ZrRuCoMg (space group F-43m) was studied in r2SCAN, where its atomic volume equals 15 Å³/atom.
Within LDA, ordered CdSe<sub>0.125</sub>Te<sub>0.875</sub> (space group Pmm2) is found to have a calculated energy band gap of 0.3 eV.
Within optB88-vdW, GeSb<sub>2</sub>Te<sub>4</sub> (space group I-4m2) is found to have an atomic volume of 34 Å³/atom.
YSc<sub>2</sub>Si<sub>4</sub> (space group Immm) was studied in HSE06, where its atomic volume equals 18 Å³/atom.
Within MACE-MPA-0 (machine-learned potential), IrCuO<sub>4</sub> (space group Cmmm) is found to have a VRH shear modulus G of 40.90 GPa, an E<sub>VRH</sub> of 112.1 GPa, a ν<sub>H</sub> of 0.371, a longitudinal sound velocity v<sub>l</sub> (polycrystalline) of 4.946 km s⁻¹, a polycrystalline transverse sound velocity of 2.242 km s⁻¹ and a Θ<sub>D</sub> (elastic) of 339.7 K.
SrZnGe<sub>2</sub>O<sub>6</sub> (space group R-3) was studied in LDA, where its calculated min. direct gap equals 3.100 eV.
PdCu8 (space group I4/mmm) (+2.4% uniaxial strain along [001]) was studied in MS2 (remark: doubtful: the k-mesh, or the interpolation on it, may be too coarse), where its density of states within about 0.2 eV of the Fermi energy equals 0.284 states/eV per atom.
Within MS2, Nb<sub>7</sub>Si (space group I4/mmm) is found to have a ΔH<sub>f</sub> of -0.1 eV atom⁻¹.
Within r2SCAN, MnFe<sub>3</sub>Pd<sub>3</sub>Ni (space group Pmm2) (at 8 GPa) is found to have an atomic volume of 13 Å³/atom.
Within SevenNet-l3i5+D3(BJ) (machine-learned potential), CdHgZn<sub>2</sub>Te<sub>4</sub> (space group Pm) is found to have a lowest optical phonon frequency at Γ (imaginary shown as negative) of 17.16 cm^-1.
Fe2Ru4InGa (space group P4/mmm) was studied in SevenNet-l3i5 (machine-learned potential), where its lowest optical phonon frequency at Γ (imaginary shown as negative) equals 17.95 cm^-1.
Within GAM, MgBe<sub>2</sub>Zn<sub>2</sub>S<sub>5</sub> (space group R3m) is found to have a ΔH<sub>f</sub> of -0.6 eV atom⁻¹.